Calculated properties

[r²SCAN] Hf3V3C2N4 (P3m1, no. 156): ρ = 10.26 g/cc, average nearest-neighbor distance = 2.149 angstrom, cell parameter a = 3.108 angstrom, lattice parameter c = 14.87 angstrom, average of the 6 shortest interatomic distances from the Hf site = 2.229 angstrom